DFT results

Within HSE06, the La-Sr pair (La_Zr–Sr_Hf) in hafnium zirconate (space group Pc) (polar orthorhombic phase, Hf and Zr in alternate (001) planes, charge 0, spin 1/2, about C1 symmetry, nucleus: Zr with 8 O at 2.03 to 2.59 Å, 2.2 Å from the atom with the most spin) (remark: the defect's images may have set the spin's place; the isotropic part lacks core polarization) is found to have an axial ⁹¹Zr hyperfine coupling b (A∥ = a + 2b) of 0.75 MHz.
S on O's site in monoclinic ZrO2 (space group P21/c) (charge -1, spin 1/2, on the O site with 3 Zr at a mean 2.09 Å, about C1 symmetry, nucleus: Zr with 7 O at 2.07 to 2.28 Å, 3.17 Å from the atom with the most spin) was studied in PBEsol on HSE06 geometries (remark: hardly checked against measurements for such a metal; the orbital term is left out, and may be large; the isotropic part lacks core polarization), where its axial ⁹¹Zr hyperfine coupling b (A∥ = a + 2b) equals -6.18 MHz.